DFT results

- Mn$_2$PF [Pm]: GGA-PBE mean distance between the fluorine site and the 3 closest atoms 2.174 angstrom